Simulation summary

Crystal & Space group & Case & Theory & Remark & Result \\
\hline
BeCu2SnTe4 & No. 82 & uniaxial [100] strain of -2.4%, laterally clamped & PBEsol & - & lowest ω_opt(Γ) (< 0 if imaginary) 53.08 cm-1 \\
ZnHg3SeTe3 & No. 160 & - & r2SCAN & - & lowest ω_opt(Γ) (< 0 if imaginary) 16.48 cm-1 \\
Na2SnF6 & P-31m & - & r2SCAN+D3(BJ)-ATM & - & lowest ω_opt(Γ) (< 0 if imaginary) 70.57 cm-1; direction-averaged optical dielectric constant 1.964; mean long-wavelength refractive index 1.401; Δn (n_e − n_o) 0.001 \\
Rb4ClBr3 & No. 221 & +2.4% [110] uniaxial strain & r2SCAN & - & lowest ω_opt(Γ) (< 0 if imaginary) 30.75 cm-1 \\
Rb2AlH5 & No. 123 & - & HSE12 & - & lowest ω_opt(Γ) (< 0 if imaginary) 69.72 cm-1 \\
CaCu2Zn2 & No. 139 & - & PET-OMat-S (machine-learned potential) & - & lowest ω_opt(Γ) (< 0 if imaginary) 88.69 cm-1 \\
H & I4/mmm & at 1 GPa & r2SCAN+D3(BJ) & doubtful: two programs disagree under rVV10 & lowest ω_opt(Γ) (< 0 if imaginary) 244.1 cm-1 \\
Ba4CaTe5 & No. 139 & (110) in-plane biaxial strain of +1.6% & PBE0 & - & lowest ω_opt(Γ) (< 0 if imaginary) 22.30 cm-1 \\
HfNCl & R-3m & - & r2SCAN & - & lowest ω_opt(Γ) (< 0 if imaginary) 107.8 cm-1; average κ_L at 300 K 11.47 W/(m·K); κ_lat ⊥ c at 300 K 16.94 W/(m·K); lattice thermal conductivity parallel to c (300 K) 0.515 W/(m·K); direction-averaged lattice contribution to the thermal conductivity at 300 K with every element isotopically pure 11.93 W/(m·K) \\
MgMo2O4 & No. 227 & 12 GPa & r2SCAN & - & lowest ω_opt(Γ) (< 0 if imaginary) -544.0 cm-1 \\
In4SbAs5 & No. 44 & - & SevenNet-l3i5 (machine-learned potential) & - & lowest ω_opt(Γ) (< 0 if imaginary) -27.45 cm-1 \\
Zr2CrN & No. 166 & - & PBEsol & - & lowest ω_opt(Γ) (< 0 if imaginary) 91.41 cm-1 \\